amorphous InGaZnO₄ generated with a cooling rate of 270 K/ps, Ga atom (bonded to 4 O; to 5 O without the defect; 2.36 Å from the defect) at an O vacancy holding two H (charge 0; as two H on metals; the missing O was bonded to 2 In and 2 Ga; nearest metals Ga at 1.8 Å, In at 2.1 Å, Ga at 2.4 Å, In at 2.5 Å and In at 3.6 Å) / LAK on r2SCAN geometries (remark: such values missed their lab check; a learned potential made the glass) / quadrupole coupling C_Q of ⁷¹Ga -15.1 MHz